| crystal | symmetry | theory | result |
|---|---|---|---|
| CuZnPdF6 | P-31c | HSE06 hybrid DFT | theoretical minimum vertical gap between the valence and conduction bands 3.73 eV |
| As1 P3 Si2 Zn2 | C2, no. 5 | HSE06 hybrid DFT | theoretical minimum vertical gap between the valence and conduction bands 1.90 eV; theoretical band-gap energy (incl. SOC) 1.88 eV |
| Ba5 Bi4 | Cmce, no. 64 | r2SCAN+rVV10 | theoretical minimum vertical gap between the valence and conduction bands 0.56 eV; theoretical band-gap energy (incl. SOC) 0.08 eV |
| Bi1 Mg1 O5 P1 | P2_1/c, no. 14 | HSE06 hybrid DFT | theoretical minimum vertical gap between the valence and conduction bands 5.48 eV; theoretical band-gap energy (incl. SOC) 4.78 eV; theoretical direct gap Eg,dir with spin-orbit coupling included 4.83 eV |
| Cr1 Gd1 Ir1 O6 | P-31c, no. 163 | HSE06 hybrid DFT | theoretical minimum vertical gap between the valence and conduction bands 1.02 eV |
| Rb3Ce2ZrS6 | C2/m | HSE06 hybrid DFT | theoretical minimum vertical gap between the valence and conduction bands 0.70 eV |
| C13H8AgF3N4O3S2 | P-1 | HSE06 hybrid DFT | theoretical minimum vertical gap between the valence and conduction bands 2.83 eV; theoretical band-gap energy (incl. SOC) 2.81 eV |
| Ag2 Cl3 Hg1 I1 | Cm, no. 8 | HSE06 hybrid DFT | theoretical minimum vertical gap between the valence and conduction bands 2.22 eV; theoretical band-gap energy (incl. SOC) 2.04 eV; theoretical direct gap Eg,dir with spin-orbit coupling included 2.09 eV |
| HfPoSe4 | P2/m | r2SCAN+rVV10 | theoretical minimum vertical gap between the valence and conduction bands 1.39 eV; theoretical band-gap energy (incl. SOC) 0.74 eV |
| Ag2 F8 Sr1 Zr1 | Pmmm, no. 47 | HSE06 hybrid DFT | theoretical minimum vertical gap between the valence and conduction bands 4.53 eV; theoretical band-gap energy (incl. SOC) 4.41 eV |
| Cl8 Np1 Pb2 Tl1 | Pmmm, no. 47 | r2SCAN+rVV10 | theoretical minimum vertical gap between the valence and conduction bands 1.93 eV; theoretical band-gap energy (incl. SOC) 1.21 eV |
| ZnBr2·2H2O | Immm | HSE06 hybrid DFT | theoretical minimum vertical gap between the valence and conduction bands 5.04 eV; theoretical band-gap energy (incl. SOC) 4.90 eV; theoretical direct gap Eg,dir with spin-orbit coupling included 4.90 eV |